DFT results

crystal  symmetry  system  functional  result
Ru2 Ta1 Ti1  P4/mmm, tetragonal  -  DFT (PBEsol)  volume 14.8 Å³/atom
(11-20)-oriented Al1 Cu1 surface  R-3m, rhombohedral  6.9 Å film  DFT-LDA  workfunction 4.54 eV
N1 Ti1 W1  P3m1, trigonal  -  DFT (PBE)  volume 12.3 Å³/atom
Ag5 Li3  P3m1, trigonal  -  DFT (PBE)  mean density of states in a window of roughly ±0.4 eV centred on E_F 0.322 states/eV per atom